First-principles data

alpha-germanium monoselenide, tin substitutional on selenium (Sn_Se) | DFT-HSE06 | shortest Sn–Ge bond length, q = +4: 2.67 Å | off-center displacement of Sn (charge state +4): 1.90 Å | shortest Sn–Ge bond length, q = +2: 2.67 Å | off-center displacement of Sn (charge state +2): 0.90 Å